DFT results

Task: estimate the r²SCAN result for Ag3In2SbSe6 (P-3m1).
Answer: Drude plasma frequency 1.70 eV, root-mean-square Fermi velocity 4.27 ×10⁵ m/s, ρ0λ product 79.1 ×10⁻¹⁶ Ω m², min. plasma freq. 0.87 eV, ωp,max 2.00 eV and ρλ product along the best axis 56.9 ×10⁻¹⁶ Ω m²

Q: What does r²SCAN give for TaRhIrAl (I-4m2)?
A: The Drude plasma frequency is 3.08 eV, the root-mean-square Fermi velocity is 5.26 ×10⁵ m/s, the ρ0λ product is 29.5 ×10⁻¹⁶ Ω m², the min. plasma freq. is 2.22 eV, the ωp,max is 4.31 eV and the ρλ product along the best axis is 16.4 ×10⁻¹⁶ Ω m².

Q: What does r²SCAN give for CuFeIn2Rh4 (P4/mmm)?
A: The Drude plasma frequency is 4.44 eV, the root-mean-square Fermi velocity is 6.03 ×10⁵ m/s, the ρ0λ product is 17.3 ×10⁻¹⁶ Ω m², the min. plasma freq. is 4.40 eV, the ωp,max is 4.46 eV and the ρλ product along the best axis is 17.1 ×10⁻¹⁶ Ω m².

Task: estimate the r2SCAN+rVV10 result for GeSc4Te4 (C2/m).
Answer: Drude plasma frequency 1.18 eV, root-mean-square Fermi velocity 3.91 ×10⁵ m/s, ρ0λ product 144 ×10⁻¹⁶ Ω m², min. plasma freq. 1.11 eV, ωp,max 1.22 eV and ρλ product along the best axis 135 ×10⁻¹⁶ Ω m²

Q: What does r²SCAN give for Al2FeIr2MgTi2 (P-4m2)?
A: The Drude plasma frequency is 2.50 eV, the root-mean-square Fermi velocity is 2.74 ×10⁵ m/s, the ρ0λ product is 22.7 ×10⁻¹⁶ Ω m², the min. plasma freq. is 2.30 eV, the ωp,max is 2.60 eV and the ρλ product along the best axis is 20.9 ×10⁻¹⁶ Ω m².

Q: What does r²SCAN give for FeIn2Zr6 (P-62m)?
A: The Drude plasma frequency is 2.74 eV, the root-mean-square Fermi velocity is 2.87 ×10⁵ m/s, the ρ0λ product is 22.3 ×10⁻¹⁶ Ω m², the min. plasma freq. is 1.20 eV, the ωp,max is 4.42 eV and the ρλ product along the best axis is 9.56 ×10⁻¹⁶ Ω m².

Q: What does r²SCAN give for In5Mg8Sn (I-4)?
A: The Drude plasma frequency is 4.49 eV, the root-mean-square Fermi velocity is 7.00 ×10⁵ m/s, the ρ0λ product is 19.0 ×10⁻¹⁶ Ω m², the min. plasma freq. is 4.29 eV, the ωp,max is 4.87 eV and the ρλ product along the best axis is 17.3 ×10⁻¹⁶ Ω m².

Task: estimate the r²SCAN result for Hf2RhTa2 (I4/mmm).
Answer: Drude plasma frequency 4.71 eV, root-mean-square Fermi velocity 4.02 ×10⁵ m/s, ρ0λ product 9.55 ×10⁻¹⁶ Ω m², min. plasma freq. 2.83 eV, ωp,max 5.40 eV and ρλ product along the best axis 7.35 ×10⁻¹⁶ Ω m²

Task: estimate the r²SCAN result for Ag2InS3 (Cc).
Answer: Drude plasma frequency 2.29 eV, root-mean-square Fermi velocity 2.93 ×10⁵ m/s, ρ0λ product 29.7 ×10⁻¹⁶ Ω m², min. plasma freq. 1.93 eV, ωp,max 2.75 eV and ρλ product along the best axis 20.3 ×10⁻¹⁶ Ω m²

Task: estimate the r²SCAN result for Ru2ScTi (P4/mmm).
Answer: Drude plasma frequency 6.17 eV, root-mean-square Fermi velocity 7.18 ×10⁵ m/s, ρ0λ product 9.85 ×10⁻¹⁶ Ω m², min. plasma freq. 6.01 eV, ωp,max 6.48 eV and ρλ product along the best axis 8.93 ×10⁻¹⁶ Ω m²

Task: estimate the r2SCAN+rVV10 result for GeSb3Te6 (P21/m).
Answer: Drude plasma frequency 1.61 eV, root-mean-square Fermi velocity 3.08 ×10⁵ m/s, ρ0λ product 63.9 ×10⁻¹⁶ Ω m², min. plasma freq. 1.00 eV, ωp,max 2.31 eV and ρλ product along the best axis 32.6 ×10⁻¹⁶ Ω m²

Q: What does r²SCAN give for As3Ir4La2Sn (P-4m2)?
A: The Drude plasma frequency is 3.55 eV, the root-mean-square Fermi velocity is 3.98 ×10⁵ m/s, the ρ0λ product is 16.7 ×10⁻¹⁶ Ω m², the min. plasma freq. is 3.49 eV, the ωp,max is 3.58 eV and the ρλ product along the best axis is 16.4 ×10⁻¹⁶ Ω m².

Q: What does r2SCAN+U give for CuNiO4Rh (Imma)?
A: The Drude plasma frequency is 1.50 eV, the root-mean-square Fermi velocity is 1.71 ×10⁵ m/s, the ρ0λ product is 39.9 ×10⁻¹⁶ Ω m², the min. plasma freq. is 1.40 eV, the ωp,max is 1.66 eV and the ρλ product along the best axis is 31.8 ×10⁻¹⁶ Ω m².

Task: estimate the r²SCAN result for NbTi5Zn4 (P4/mmm).
Answer: Drude plasma frequency 2.15 eV, root-mean-square Fermi velocity 2.38 ×10⁵ m/s, ρ0λ product 27.1 ×10⁻¹⁶ Ω m², min. plasma freq. 1.18 eV, ωp,max 2.49 eV and ρλ product along the best axis 20.5 ×10⁻¹⁶ Ω m²

Q: What does r²SCAN give for InIrSm (P-62m)?
A: The Drude plasma frequency is 3.21 eV, the root-mean-square Fermi velocity is 3.53 ×10⁵ m/s, the ρ0λ product is 18.5 ×10⁻¹⁶ Ω m², the min. plasma freq. is 2.62 eV, the ωp,max is 4.14 eV and the ρλ product along the best axis is 11.2 ×10⁻¹⁶ Ω m².

Task: estimate the r²SCAN result for Hf3NZr6 (Cmc21).
Answer: Drude plasma frequency 2.53 eV, root-mean-square Fermi velocity 2.82 ×10⁵ m/s, ρ0λ product 22.9 ×10⁻¹⁶ Ω m², min. plasma freq. 2.13 eV, ωp,max 3.11 eV and ρλ product along the best axis 15.5 ×10⁻¹⁶ Ω m²

Q: What does r²SCAN give for Au9Pt4Sc11 (Cmmm)?
A: The Drude plasma frequency is 4.01 eV, the root-mean-square Fermi velocity is 4.33 ×10⁵ m/s, the ρ0λ product is 14.3 ×10⁻¹⁶ Ω m², the min. plasma freq. is 3.34 eV, the ωp,max is 4.92 eV and the ρλ product along the best axis is 10.3 ×10⁻¹⁶ Ω m².

Task: estimate the r2SCAN+rVV10 result for GaLa2Se (Cmcm).
Answer: Drude plasma frequency 2.57 eV, root-mean-square Fermi velocity 3.58 ×10⁵ m/s, ρ0λ product 29.8 ×10⁻¹⁶ Ω m², min. plasma freq. 1.77 eV, ωp,max 3.32 eV and ρλ product along the best axis 19.1 ×10⁻¹⁶ Ω m²

Task: estimate the r²SCAN result for Ca3Pd8Zn (R3m).
Answer: Drude plasma frequency 3.52 eV, root-mean-square Fermi velocity 3.73 ×10⁵ m/s, ρ0λ product 16.2 ×10⁻¹⁶ Ω m², min. plasma freq. 3.31 eV, ωp,max 3.62 eV and ρλ product along the best axis 15.7 ×10⁻¹⁶ Ω m²

Q: What does r²SCAN give for YSc2Cu9 (R-3m)?
A: The Drude plasma frequency is 4.45 eV, the root-mean-square Fermi velocity is 4.27 ×10⁵ m/s, the ρ0λ product is 11.2 ×10⁻¹⁶ Ω m², the min. plasma freq. is 4.43 eV, the ωp,max is 4.50 eV and the ρλ product along the best axis is 10.8 ×10⁻¹⁶ Ω m².

Q: What does r²SCAN give for CoNi2Se4 (Imma)?
A: The Drude plasma frequency is 3.03 eV, the root-mean-square Fermi velocity is 3.84 ×10⁵ m/s, the ρ0λ product is 21.6 ×10⁻¹⁶ Ω m², the min. plasma freq. is 2.98 eV, the ωp,max is 3.11 eV and the ρλ product along the best axis is 21.1 ×10⁻¹⁶ Ω m².

Q: What does r²SCAN give for CuMgPtY (F-43m)?
A: The Drude plasma frequency is 6.26 eV, the root-mean-square Fermi velocity is 6.94 ×10⁵ m/s and the ρ0λ product is 9.17 ×10⁻¹⁶ Ω m².

Task: estimate the r²SCAN result for Ni2B (Fddd).
Answer: Drude plasma frequency 3.68 eV, root-mean-square Fermi velocity 2.67 ×10⁵ m/s, ρ0λ product 10.4 ×10⁻¹⁶ Ω m², min. plasma freq. 2.82 eV, ωp,max 4.13 eV and ρλ product along the best axis 8.77 ×10⁻¹⁶ Ω m²

Task: estimate the r²SCAN result for Au3Cs5F (I4/mcm).
Answer: Drude plasma frequency 1.26 eV, root-mean-square Fermi velocity 2.12 ×10⁵ m/s, ρ0λ product 70.1 ×10⁻¹⁶ Ω m², min. plasma freq. 1.22 eV, ωp,max 1.28 eV and ρλ product along the best axis 66.9 ×10⁻¹⁶ Ω m²